DFT results

Q: What does DFT-HSE06 give for the alpha-Ge3N4(10-10) surface (Ge termination above Ge and 2 N, from the bulk band edges)?
A: The electron affinity χ is 2.80 eV.

Q: What does DFT-HSE06 give for the (001) surface of K2NiF4-type Ca2SiO4 (space group I4/mmm) (ending in O over Ca, from the bulk band edges)?
A: The electron affinity χ is -1.37 eV.

Q: What does DFT-HSE06 give for the (110) surface of AgScSnS4 (space group Imma) (ending in half a plane of Ag over 2 S, from the bulk band edges)?
A: The electron affinity χ is 5.31 eV.

Task: estimate the DFT-r2SCAN result for the triclinic B9Rb4S9(1-10) surface (space group P-1) (S termination above Rb, from the bulk band edges).
Answer: electron affinity χ 1.77 eV

Task: estimate the DFT-r2SCAN result for the (11-20) surface of CuCrSe2 (space group R3m) (ending in CuCrSe2 over CuCrSe2, from the bulk band edges).
Answer: electron affinity χ 4.72 eV

Q: What does DFT-HSE06 give for the orthorhombic B4O7Zn(110) surface (space group Cmcm) (BO termination above 3 O, from the bulk band edges)?
A: The electron affinity χ is 0.58 eV.

Task: estimate the DFT-r2SCAN result for the (100) surface of MgSn2O3 (space group Pnma) (ending in O over O and Sn, from the bulk band edges).
Answer: electron affinity χ 3.19 eV

Task: estimate the DFT-HSE06 result for the (100) surface of tetragonal tantalum vanadium oxide (TaVO4) (space group I4_1md) (O termination above TaVO2, from the bulk band edges).
Answer: electron affinity χ 4.36 eV

Task: estimate the r2SCAN+rVV10 result for the (001) surface of CaSn2F6 (space group P-1) (ending in F over Sn, from the bulk band edges).
Answer: electron affinity χ 2.16 eV

Task: estimate the DFT-r2SCAN result for the monoclinic Ag2O6PV(20-1) surface (space group C2/m) (Ag2O termination above 3 O, from the bulk band edges).
Answer: electron affinity χ 4.72 eV

Task: estimate the DFT-HSE06 result for the rhombohedral Ga3O7P(11-20) surface (space group R3m) (GaO termination above O, from the bulk band edges).
Answer: electron affinity χ 3.86 eV

Task: estimate the DFT-HSE06 result for the stannite Cu2SiTe4Zn(001) surface (space group I-42m) (a half layer of Cu termination above 2 Te, from the bulk band edges).
Answer: electron affinity χ 3.74 eV